DFT results

detailed balance with unit sticking on r2SCAN+rVV10//rev-vdW-DF2 run on AlH2Cl adsorbed on Ir(111) (remark: the same calculation in rev-vdW-DF2 missed its lab check on binding energies; a bond is so stretched that an adsorbate may be little more than its pieces) finished: log10 of the desorption rate constant in s⁻¹ (200 °C) = -33.0, log10 of the desorption rate constant in s⁻¹ (300 °C) = -24.4, log10 of the desorption rate constant in s⁻¹ (400 °C) = -18.3
r2SCAN meta-GGA run on Nb-doped InGaZnO4 (R3m, 11.1% of In sites substituted, 1.4×10²¹ cm⁻³), crystal with separate Ga and Zn layers, neutral dopants in a periodic supercell, undoped r2SCAN lattice parameters, Cs site symmetry, without SOC (remark: the same calculation in HSE06 missed its lab check; another form is close in energy, and other methods may prefer it) finished: optical effective mass along c (undoped host with as many electrons in rigid bands) = 0.519 m_e, optical effective mass perpendicular to c (undoped host with as many electrons in rigid bands) = 0.444 m_e
PBEsol + Landauer transport run on S at the Σ19 (331)[1-10] symmetric tilt grain boundary in fcc Cu, interstitial, 0.9 solute atoms per nm² (remark: the same calculation in r2SCAN missed its lab check on pure metals' clean boundaries; may not be converged) finished: specific resistance added to the clean boundary's = 0.088 fΩ m², specific resistance = 0.339 fΩ m², mean electron reflection probability = 28.2 %, Landauer conductance per area = 0.8304 ×10¹⁵ S/m²
rev-vdW-DF2 run on Ni(acac) adsorbed on Ni/Si-terminated NiSi(010) (axes b < a < c), acac: acetylacetonate finished: C-O bond length within the adsorbate = 1.42 Å, Ni-O bond length within the adsorbate = 2.17 Å